1. Ge4 La2 Ni3 Pt1 in C222, substitutional Al impurity at the Ge site (AlGe) (site 1 of 3), 1 of 12 replaced: r²SCAN substitution energy E_sub 0.05 eV
2. HfVMn4 in F-43m, Zr substituting for Hf, 1 in 4: GGA-PBEsol substitution energy E_sub 0.25 eV